Computed values

[r2SCAN+rVV10] hydroxylated (101) surface of α-cristobalite SiO2, 4.9 OH nm⁻², all single silanols, reaction O-H* + Si(nPr)Cl3 → O-SiCl3* + C3H8 (first ligand exchange), 1.63 nm² surface cell: length of the new Si-O bond in the product = 1.59 Å
[PBE0-D3(BJ)] gaseous SiH2(NMe3): dipole moment = 5.20 D, HOMO energy = -5.13 eV, computed HOMO-LUMO gap = 4.66 eV, zero-point energy = 364.9 kJ/mol, standard entropy at 298 K = 341 J/(mol K), harmonic wavenumber of the strongest infrared band = 1986 cm-1
[rev-vdW-DF2] gaseous Ga(acac)3, from the crystal with space group P21/c, 4 formula units per primitive cell, hypothetical packing copied from the Al analogue: dipole moment = 0.17 D, mean Ga-O bond length = 1.979 Å
[B2GP-PLYP-D3(BJ)//ωB97X-D3(BJ)] gaseous Ta(O)H, name: hydridooxotantalum (remark: not checked against measurements; a ground state's spin is unsure; spin-contaminated): vertical electron affinity = 1.16 eV, adiabatic electron affinity = 1.21 eV
[ωB97M-V//ωB97X-D3(BJ)] gas-phase dissociation SiCl3(OPh) → SiCl3 + OPh (remark: not checked against measurements): bond dissociation energy at 0 K = 4.24 eV
[ωB97M-V/C-PCM//B3LYP-D4] the aqueous cleavage of the Si-N bond of Si(NH2)3-N(SiH3)2 (a cluster model of silicon nitride) by acetic acid, 3 further explicit waters, etchant at 1 mol/L, associative path (remark: this method missed its lab check; probably overstates the barrier, as another protonated group would leave first; ωB97M-V's Si-N barriers are far below those from measured etch rates): Gibbs energy barrier at 25 °C (largest rise from the reactants or any minimum reached first) = 98.3 kJ/mol, log10 of the Eyring rate per bond in s⁻¹ (25 °C, 1 mol/L of etchant) = -4.4
[r2SCAN+SOC] LaNiGa in No. 14, r2SCAN-relaxed structure, a < b < c: product ρλ of resistivity and mean free path (constant mean free path, from the conductivity's mean over directions) = 31.6 ×10⁻¹⁶ Ω m²
[r2SCAN on r2SCAN+rVV10 geometries] a free-standing (101) film of 5 cation layers cut from tetragonal (P42/nmc) ZrO2, indexed on a 3.6 × 3.6 × 5.2 Å cell, bare (remark: not checked against measurements): surface energy (mean of both faces) = 1.24 J/m², energy relative to the bulk monoclinic (P21/c) phase = 431.3 meV per cation, energy of the crystal that it was cut from relative to the bulk monoclinic (P21/c) phase = 79.8 meV per cation, magnitude of the difference between its faces' vacuum levels = 0.00 eV
[ωB97X-D3(BJ)] gas-phase insertion TS for Al(CH3)2Cl + SiH2 → Al(SiH2Cl)(CH3)2, S = 0 pathway, step 2 of 2: Al-Cl distance (bond that the reaction breaks) = 3.12 Å, Al-Cl Mayer bond order (bond that the reaction breaks) = 0.13, Al-Si distance (bond that the reaction forms) = 2.42 Å, Al-Si Mayer bond order (bond that the reaction forms) = 0.83, Si-Cl distance (bond that the reaction forms) = 2.12 Å, Si-Cl Mayer bond order (bond that the reaction forms) = 0.98
[CCSD(T)//ωB97X-D3(BJ)] gas-phase dissociative electron attachment e⁻ + 1-C4H8 → allyl⁻ + CH3, parent molecule: 1-butene, allyl: allyl radical (remark: not checked against measurements): thermochemical threshold energy at 0 K = 2.69 eV
[LDA] sphalerite-type AlN with La occupying 16.7% of the cation sublattice, zero stress, one Al40La8N48 special quasirandom structure (SQS) (remark: not checked against measurements): lattice constant a = 4.524 Å
[ωB97M(2)//PBE0-D3(BJ)] gas-phase reaction PH2(vinyl) → PH + C2H4 (remark: not checked against measurements; the products need a change of spin): activation enthalpy at 298 K (one step) = 225.9 kJ/mol